Calculated properties

With HSE06, we obtain for CdK2GeSe3S (space group No. 35) a mass per unit volume of 3.999 g/cm3, an average nearest-neighbor distance of 2.626 angstrom, a lattice constant a of 11.36 angstrom, a length of lattice vector b of 11.42 angstrom and a unit-cell edge length c of 6.812 angstrom.

With HSE06+D3(BJ), we obtain for HfCu2Te3 (space group No. 11) a formation energy from the elements of -0.54 eV atom⁻¹.

Calculations on Ru2ScZr2Mg (space group No. 107) with PET-OMAD-S (machine-learned potential) yield a volume per atom of 18.3 Å^3/atom.

With LDA, we obtain for CdSn2Se3 (space group Immm) (remark: doubtful: it includes the strain energy of another functional's geometry) a formation energy from the elements of -0.41 eV atom⁻¹.

With LDA, we obtain for CaPb2Te3 (space group Immm) a bulk modulus of 48 GPa.

With LDA, we obtain for SnS (tin monosulfide) (space group No. 31) (remark: doubtful: it includes the strain energy of another functional's geometry) a formation energy from the elements of -0.51 eV atom⁻¹. In the lab, SnS (Pnma) shows a formation enthalpy of -25 kcal/mol (298 K).

Calculations on KRbP6 (space group No. 125) with PET-MAD-S 1.6 (machine-learned potential) yield a transverse acoustic velocity vT in polycrystalline form of 1.811 km/s and an elastic Debye temperature θD of 186.2 K.

With PBEsol, we obtain for TiNbF6 (space group Fm-3m) (remark: doubtful: a missing or small moment may come from starting with too little spin, or none) a maximum spin magnetic moment on a single atom of 0.550 μB.